First-principles data

A surface Hf atom (bonded to 4 F and 4 O; 2.2 Å below the adsorbate-free surface's top heavy atom) beside intact adsorbed BuSH on fluorinated m-HfO2(-111) slab with 18.3 F atoms per nm² of surface (θ = 0.76 nm⁻²) was studied in PBEsol ΔSCF on r2SCAN+rVV10 geometries (remark: its lab check passed, but had no case like this; the surface is metastable, as it has a lower form; a bond of the surface opens; less sure for a transition metal in a compound), where its Hf 4f7/2 core-level shift with respect to the substrate line equals 0.90 eV.